An N atom (in C7H14HfN3; bonded to 2 C and Hf; accepting an H bond from O) of the adsorbed product of the step O-Hf(C5H5)(NMe2)2* + N2H4 → O-Hf(C5H5)(NMe2)(NHNH2)* + HNMe2 (earlier: HfCp(NMe2)3 binds at O-H and loses NMe2 as HNMe2) on α-cristobalite SiO₂ (101) with silanol number α_OH = 4.9 nm⁻² (single silanols) (θ = 0.61 nm⁻²) was studied in PBEsol ΔSCF on r2SCAN+rVV10 geometries (remark: not checked against measurements; the product may have lower forms), where its nitrogen 1s core-electron binding-energy shift relative to N bonded to 2 C and Hf in gaseous HfCp(NMe2)3, averaged over 3 such atoms equals 0.66 eV.